At the DFT-r2SCAN level, BaSeF6 (P1) shows a formation energy of -2.71 eV/atom.
According to DFT-r2SCAN, a neutral O vacancy in Mn2FeWO6 (R3) has a change of the net moment by a vacancy of 0.00 μB.
According to HSE06+D3, BiInO4 (Cmmm) has a formation energy of -1.17 eV/atom.
According to rev-vdW-DF2, Bi2SeS2 (Pnma) has a formation energy of -0.40 eV/atom.
According to DFT-r2SCAN, Y3Sc5O12 (Ia-3d) has a net magnetic moment of 0.00 μB/atom.
According to DFT-HSE06, AlSbO4 (Cmmm) has a net magnetic moment of 0.00 μB/atom.
According to DFT-r2SCAN, body-centered cubic molybdenum (no spin) has a density of 10.19 g/cm³, a cohesive energy of 5.63 eV/atom and a states at Fermi level of 0.553 per eV per atom. When Mo (Im-3m) is measured, the density is 10.22 g/cm³ (at STP). When Mo (bcc, Im-3m) is measured, the cohesive energy is 6.82 eV per atom.
According to DFT-r2SCAN, Ni3IrSi2 (Pmc21) has a mean energy of a set of vacancies of 1.07 eV.
According to r2SCAN+rVV10, Sc5GeS4 (I4/m) has a formation energy of -1.94 eV/atom.
According to r2SCAN+rVV10, the (10-10) surface of Cd3In2Se6 (R3) has a surface energy of 0.53 J/m2.
According to DFT-r2SCAN, the (20-3) surface of Hf5Sn2 (C2/m) has a work function of 4.06 eV.
According to DFT-r2SCAN, the (010) surface of ScTi4N5 (Immm) has an adsorption energy of whole H2O in r2SCAN of -0.63 eV.
At the r2SCAN, against HSE06's band edges level, a H_i center in Ag2HgSiTe4 (I-42m) shows a defect's donor level, below the conduction-band bottom of 0.13 eV, a defect's deepest level, from the nearer band edge of 0.13 eV, a defect's acceptor level, above the valence-band top of 0.51 eV and a formation energy of interstitial H⁺ at the valence-band top of 1.08 eV.
At the DFT-r2SCAN level, LaAg2Bi2 (Cmcm) shows a density of 9.73 g/cm³, an energy above competing phases of 30 meV/atom, a cohesive energy of 3.36 eV/atom and a states at Fermi level of 0.27 per eV per atom.
According to DFT-r2SCAN, Na2CdGe2Se6 (Cc) has a shear modulus of 11 GPa and a Young's modulus of 28 GPa.
At the DFT-r2SCAN level, the (10-1) surface of HfTi3N (C2/m) shows a work function of 4.12 eV.
According to DFT-r2SCAN, the (31-1) surface of V2Mo2C3 (C2/m) has a surface energy of 1.77 J/m2.
At the DFT-r2SCAN level, beta-cadmium diphosphide (P43212) shows a Fröhlich coupling α of the electrons of 0.33, a binding of the electrons' large polaron of 8.1 meV, a mass of the electrons' large polaron of 0.534 mₑ, a Fröhlich coupling α of the holes of 0.43, a binding of the holes' large polaron of 10.7 meV and a mass of the holes' large polaron of 0.932 mₑ.
According to DFT-HSE06, orthorhombic Cu8GeS6 has a calculated least direct gap of 1.87 eV.
At the DFT-r2SCAN level, dicalcium manganate (I4/mmm) shows a formation energy of -2.81 eV/atom.
According to r2SCAN+rVV10, MgPdIn3 (P21/c) has a volume of 20.8 Å³/atom.
According to DFT-r2SCAN, ordered Ba0.5Ca0.5Hg (Fm-3m) has a bulk modulus of 32 GPa.
According to optB86b-vdW, Mn7ZnN2 (P4/mmm) has a surface energy of the lowest termination of the easiest face of 1.61 J/m² and a work function of the lowest termination of the easiest face of 4.45 eV.
At the r2SCAN+rVV10 level, Sc5PTe4 (R-3m) shows a net magnetic moment of 0.00 μB/atom.